First-principles data

Crystal; Case; Theory; Remark; Core-level C 1s binding-energy shift (relative to C bonded to 3 H and C in gaseous Ti(OiPr)4) [eV]; Initial-state part of the C 1s shift (relative to C bonded to 3 H and C in gaseous Ti(OiPr)4) [eV]; Final-state (screening) part of the C 1s shift (relative to C bonded to 3 H and C in gaseous Ti(OiPr)4) [eV]
amorphous InGaZnO4 surface with OH at an areal density of 6.9 nm⁻²; "C atom (in C6H14O2Ti; bonded to 3 H and C; one of 4 alike) of the adsorbed product of the step O-H* + O-Ti(OiPr)3* → (O)2Ti(OiPr)2* + iPrOH (earlier: Ti(OiPr)4 binds at O-H and loses OiPr as iPrOH), adsorbate coverage of 0.86 per nm²"; r2SCAN ΔSCF on r2SCAN+rVV10 geometries; "not checked against measurements; one small patch, and a learned potential made the glass; the surface is metastable, as it has a lower form; the product may have lower forms"; -0.42; 0.21; -0.63